DFT results

HSE06 defect energies in mass action gives a 4H-SiC crystal grown in hydrogen (10^−1 bar, 1200 °C, anion share 1) with Al incorporated at 10^17.5 cm⁻³ and then heat-treated at 1200 °C (remark: hydrogen from H2 or its compound with the anion, whichever gives it the lower chemical potential) a log10 of the free hole concentration p in cm⁻³ of 16.71 and a supersaturation of the dopant of -0.605 eV.